F₂S₃SnSr₂ (Pnma, No. 62); vdW-DF3-opt2; formation energy from the elements: -2.32 eV per atom
O₂₀P₅Rb₃Ti₃ (Pca2₁, No. 29); optB86b-vdW; formation energy from the elements: -2.66 eV per atom